Simulation summary

compound	space group	method	result
Hf2PS2	R-3m	r2SCAN+rVV10	Bader volume averaged over Hf sites 12.6 Å^3; Bader volume averaged over P sites 22.4 Å^3; Bader volume averaged over S sites 27.2 Å^3
Zr2TiBi intermetallic	P4/mmm	r2SCAN	density of states at the Fermi level 0.57 per eV per atom
Cs2OsCl2F4	Fmmm	r2SCAN+rVV10	E_above_hull 9 meV/atom; cohesive energy of the solid 4.04 eV/atom; D_calc 5.02 g cm⁻³; heat of formation with spin-orbit effects included -2.235 eV/atom
Th6As2P3S	C2/m	r2SCAN+rVV10	d_NN(Th–P) 2.89 Å; d_NN(Th–S) 2.97 Å; d_NN(Th–As) 2.98 Å
Sc(NH3)Br3	P-1	r2SCAN+rVV10	average QTAIM charge of Sc 1.96 e; average QTAIM charge of N -1.25 e; average QTAIM charge of H 0.43 e; average QTAIM charge of Br -0.67 e
ZrPt2Zn3	P6/mmm	r2SCAN	width of the photon-energy range with hyperbolic dispersion 0.00 eV; mean ε2 over 800–2500 nm (interband only, no Drude term) 23
La4Sn2Bi	I-42d	r2SCAN	elastic tensor component C11 93.7 GPa; elastic tensor component C12 28.5 GPa; elastic tensor component C13 27.8 GPa; elastic tensor component C33 94.1 GPa; elastic tensor component C44 22.1 GPa; elastic tensor component C66 22.6 GPa
Ti5Ta2Nb	Fmm2	r2SCAN	average QTAIM charge of Ti 0.72 e; average QTAIM charge of Ta -1.38 e; average QTAIM charge of Nb -0.85 e
barium silver iridium fluoride (BaAgIrF6)	P312	r2SCAN	Bader volume averaged over Ag sites 20.8 Å^3; Bader volume averaged over Ba sites 27.1 Å^3; Bader volume averaged over Ir sites 14.2 Å^3; Bader volume averaged over F sites 15.7 Å^3
HfV4Mo	F-43m	r2SCAN	shortest V–V bond length 2.51 Å; d_NN(Hf–V) 2.95 Å; d_NN(V–Mo) 2.95 Å
Cs2TiPo3	Cmcm	r2SCAN+rVV10	average QTAIM charge of Cs 0.76 e; average QTAIM charge of Ti 1.42 e; average QTAIM charge of Po -0.98 e
CsPbNpO6	Imma	r2SCAN + SOC	valence-band spin splitting 0.00 meV; VB spin-splitting coefficient α 0.00 eV Å; conduction-band spin splitting Δ_c 0.00 meV; linear spin-splitting coefficient of the conduction band 0.00 eV Å
C20H40CuN6O8	P-1	r2SCAN+rVV10	effective valence band density of states (300 K) 3e+20 per cm³; valence-band separation E_v1 − E_v2 within the VBM spin channel 0.70 eV; depth of the opposite-spin valence-band top below the VBM 0.23 eV
Ba2SrSn2Sb4	C2/m	r2SCAN+rVV10	unscreened free-carrier plasma energy ħω_p 2.49 eV; lowest of the three principal unscreened plasma energies 1.16 eV; position of the lowest plasmon resonance 11.53 eV; solar absorptance of an opaque sample 54 %; daylight transmission at 10 nm thickness 30 %; width of the photon-energy range with hyperbolic dispersion 0.13 eV
magnesium protactinium fluoride (MgPaF6)	I4/m	r2SCAN	on-site magnetic moment m_Pa 0.79 Bohr magnetons
LaSc2O4	Cmcm	r2SCAN	unscreened free-carrier plasma energy ħω_p 2.86 eV; lowest of the three principal unscreened plasma energies 1.59 eV; position of the lowest plasmon resonance 1.95 eV; interband absorption onset energy 0.48 eV; energy width of the transparent range above the plasmon 0.38 eV; solar absorptance of an opaque sample 64 %
cesium scandium fluoride (CsScF4)	Cmcm	r2SCAN shifted to the HSE06 gap	refractive index in the long-wavelength limit 1.46; high-frequency dielectric constant 2.13; n at 589 nm 1.47; static electronic birefringence 0.029; Δn(589 nm) 0.030; ν_d 82
LaPd2Au intermetallic	P4/mmm	r2SCAN	calculated band gap 0.00 eV
yttrium iron oxide (YFeO3)	R-3c	HSE06	largest sphere-integrated Fe moment magnitude 3.98 Bohr magnetons
LaPd2Al intermetallic	P6_3/mmc	r2SCAN	5d-projected electron count per La site in the occupied bands 2.0; normalized first moment of the occupied La 5d projected density of states about E_F -2.51 eV; 4f-projected electron count per La site in the occupied bands 0.2; normalized first moment of the occupied La 4f projected density of states about E_F -2.35 eV; 4d-projected electron count per Pd site in the occupied bands 9.3; normalized first moment of the occupied Pd 4d projected density of states about E_F -3.51 eV
strontium indium protactinium oxide (SrInPaO5)	C2/c	r2SCAN shifted to the HSE06 gap	refractive index in the long-wavelength limit 1.88; high-frequency dielectric constant 3.54; n at 589 nm 1.92; static electronic birefringence 0.016; Δn(589 nm) 0.014; ν_d 34
Sc7CCl12	R3	r2SCAN	average QTAIM charge of Sc 1.69 e; average QTAIM charge of C -2.52 e; average QTAIM charge of Cl -0.77 e
thallium lanthanum holmium sulfide (Tl2LaHoS4)	P2/m	r2SCAN+rVV10	E(VB) − E(VB−1) 0.61 eV
Y3PtAl5 intermetallic	P-62m	r2SCAN	density of states at the Fermi level 0.27 per eV per atom